Computed values

r2SCAN ΔSCF on r2SCAN+rVV10 geometries predicts that a surface Ga atom (bonded to 5 O; 4.4 Å below the adsorbate-free surface's top heavy atom) beside intact adsorbed AlMe2Cl on a-InGaZnO4 with OH coverage of 6.9 nm⁻² (surface coverage 0.86 nm⁻²) (remark: its lab check passed, but had no case like this; one small patch, and a learned potential made the glass; the surface is metastable, as it has a lower form; a bond of the surface opens) has a ΔBE(Ga 2p3/2) vs. the substrate peak of 0.29 eV, an initial-state contribution to the substrate-referenced gallium 2p3/2 binding-energy shift of 0.14 eV and a final-state relaxation term in BE(Ga 2p3/2) − BE(substrate Ga 2p3/2) of 0.15 eV.

HSE06 ΔSCF on r2SCAN+rVV10 geometries gives a Ga atom (in a molecule with no bond to the surface; bonded to 3 C) of intact adsorbed GaMe3 on amorphous SiO2 with 4.1 OH per nm² (coverage 0.69 per nm²) (remark: not checked against measurements; one small patch, and a learned potential made the glass; the surface is metastable, as it has a lower form) a ΔBE(Ga 2p3/2) relative to Ga bonded to 3 C in GaMe3(g) of -0.92 eV.

PBEsol ΔSCF on r2SCAN+rVV10 geometries gives a surface Ga atom (bonded to 4 N; 2.7 Å below the surface's top heavy atom; one of 6 alike) of GaN(10-10) with coadsorbed NH2 and H, one on each first-layer Ga and N atom, respectively (remark: its lab check passed, but had no case like this) a ΔBE(Ga 2p3/2) vs. the substrate peak of 0.22 eV.

HSE06 ΔSCF on r2SCAN+rVV10 geometries gives a surface Ga atom (bonded to 3 As, and to Br of the adsorbate; 0.2 Å below the adsorbate-free surface's top heavy atom) beside reacted HBr (split into Br (on Ga) and H (on As)) on clean GaAs(110) slab (surface coverage 0.74 nm⁻²) (remark: its lab check passed, but had no case like this; other products may be lower) a ΔBE(Ga 2p3/2) vs. the substrate peak of -0.24 eV.

HSE06 ΔSCF on r2SCAN+rVV10 geometries gives a surface Ga atom (bonded to 3 O, and to Cl of the adsorbate; 0.1 Å above the adsorbate-free surface's top heavy atom) beside the adsorbed product of the step MoO2Cl2 → MoO2Cl* + Cl* on pristine β-Ga2O3(010) (surface coverage 0.73 nm⁻²) (remark: its lab check passed, but had no case like this; the surface is metastable, as it has a lower form; the product may have lower forms) a ΔBE(Ga 2p3/2) vs. the substrate peak of 0.10 eV.